crystal & space group & theory & remark & alloy formation enthalpy from the Pmmn parent compounds Au₃In and Au₃Sb [meV/atom] \\
\hline
Au6InSb & Pmm2 & DFT-LDA & doubtful: it includes the strain energy of another functional's geometry & -12.77 \\